Computed values

formula & case & theory & remark & result \\
\hline
AlEt3 adsorbed on α-cristobalite SiO2(101) with 4.9 single silanols per nm² & coverage 0.61 per nm², intact & r2SCAN+rVV10 & - & shortest adsorbate–surface Al–O distance 2.00 Å; largest change in Al-C bond length on adsorption 0.033 Å \\
AlCl on hydroxylated α-Al$_2$O$_3$(0001) with 15.3 bridging OH per nm² & coverage 0.73 per nm², intact & r2SCAN+rVV10 & partly dissociated, with a bond stretched by over 18% & shortest adsorbate–surface Al–O distance 2.01 Å; minimum H-bond length, surface O-H···Cl (H···acceptor distance) 1.99 Å; largest change in Al-Cl bond length on adsorption 0.398 Å \\
AlMe2Cl adsorbed on hydroxylated rutile SnO2(110), with 4.7 terminal OH and 4.7 bridging OH per nm² & coverage 0.78 per nm², intact & r2SCAN+rVV10 & at best metastable, as a reacted form is lower in r2SCAN+rVV10; a bond of the surface opens & shortest adsorbate–surface Al–O distance 1.85 Å; minimum H-bond length, surface O-H···Cl (H···acceptor distance) 1.93 Å; largest change in Al-Cl bond length on adsorption 0.155 Å; largest change in Al-C bond length on adsorption 0.022 Å \\
AlMe2Cl adsorbed on Mo(110), with half a layer of O in threefold hollows (2×1) & coverage 0.89 per nm², intact & rev-vdW-DF2 & at best metastable, as a reacted form is lower in r2SCAN+rVV10 & shortest adsorbate–surface Al–O distance 1.85 Å \\
AlMe2Cl adsorbed on Si(111), with one OH on each top Si atom & coverage 0.87 per nm², intact & r2SCAN+rVV10 & an idealized termination & shortest adsorbate–surface Al–O distance 1.89 Å; minimum H-bond length, surface O-H···Cl (H···acceptor distance) 2.15 Å; largest change in Al-Cl bond length on adsorption 0.122 Å; largest change in Al-C bond length on adsorption 0.017 Å \\
AlMe2Cl adsorbed on hydroxylated MgO(111), with 13.1 bridging OH per nm² & coverage 1.09 per nm², intact & r2SCAN+rVV10 & - & shortest adsorbate–surface Al–O distance 1.86 Å; minimum H-bond length, surface O-H···Cl (H···acceptor distance) 2.38 Å; largest change in Al-Cl bond length on adsorption 0.118 Å; largest change in Al-C bond length on adsorption 0.041 Å \\
AlMe2Cl adsorbed on Si0.5Ge0.5(100), with OH on each dimer's Si and H on its Ge, on alternate sides of the row & coverage 0.82 per nm², intact & r2SCAN+rVV10 & one random arrangement of the alloy & shortest adsorbate–surface Al–O distance 1.92 Å; minimum H-bond length, surface O-H···Cl (H···acceptor distance) 2.47 Å; largest change in Al-Cl bond length on adsorption 0.075 Å; largest change in Al-C bond length on adsorption 0.031 Å \\
AlCl3 adsorbed on bare α-MoO3(010) & coverage 0.77 per nm², intact & r2SCAN+rVV10 & - & shortest adsorbate–surface Al–O distance 1.89 Å; largest change in Al-Cl bond length on adsorption 0.048 Å \\